Simulation summary

HISS run on near-interface H interstitial in the m-HfO2(001)/a-SiO2 stack, 5.6 Å into the monoclinic HfO2 from interface 2, bonded to 1 O at charge +1, bonded to 3 Hf at charge -1 (remark: one site in one model; a metastable level in HSE06; the H stays a proton, with its electrons on the stack's own atoms; the same calculation in HSE06 missed its lab check) finished: trap energy above the monoclinic HfO2 valence band, +1/0 transition = 6.15 eV
r2SCAN+rVV10 run on amorphous SiO2 surface bearing 4.1 OH groups per nm², reaction O-H* + Si(OEt)4 → O-Si(OEt)3* + EtOH (first ligand exchange), 1.45 nm² cell (remark: one patch of a glass that a learned potential made) finished: zero-point vibrational energy (ZPVE) correction to the barrier height, measured from the adsorbed state = -0.09 eV, ΔZPE of the transition state relative to the separated reactants = -0.08 eV, zero-point correction to E_ads before reaction = 0.01 eV, zero-point vibrational contribution to the energy of reaction, from isolated reactants to isolated products = -0.01 eV